Computed values

an O vacancy near the interface of SiO2 deposited on the polar faces of GaN (4.1 Å into the amorphous SiO2 from interface 2, the N face, (000-1), of GaN against SiO2, at a site bonded to 2 Si) was studied in DFT (r2SCAN) (remark: one site in one model; shallow levels aren't counted), where its thermodynamically stable charge state for E_F at the GaN valence band maximum equals 2 e and its q(E_F = E_CBM), GaN equals 0.00 e.